HSE gives Be on Si's site next to F on C's site in 4H-SiC in P63mc (4H polytype, charge 0, spin 1/2, on the hexagonal site of Si and the quasi-cubic site of C, about C1 symmetry, nucleus: F with 2 Si at 1.85 Å, part of the defect, 2.58 Å from the atom with the most spin) (remark: this charge is never the stable one) a spin density integrated over the atom's Voronoi cell of 0.112 electrons, a net s-electron spin within the atom's projector augmented-wave sphere of 0.014 electrons and a spin-up minus spin-down p occupation in the atom's PAW sphere of 0.020 electrons.